First-principles data

- Mo(110)/w-Al0.67Sc0.33N(0001)/Mo(110) capacitor in short circuit, 8 cation planes thick, ordered alloy with zigzag chains of the rarer cation, bcc Mo strained to fit the film, single domain, with 1/3 O added for each outermost cation at its top interface, polarized away from the top interface: PBEsol on r2SCAN+rVV10 geometries (remark: not checked against measurements; an interface reacted; includes any change in the interface's reconstruction) uncorrected change in energy on oxygen uptake by the stoichiometric interface, with O2 at 0 K as reference -3.23 eV per O added